Computed values

Task: estimate the DFT (r2SCAN) result for moganite-type AlPO4 (P2/c) (temperature: 600 K).
Answer: median group velocity v_g of the heat carriers in the direction of maximum thermal conductivity 2.6 km s⁻¹ and median τ of heat-carrying phonons along the κ_max direction 4.1 ps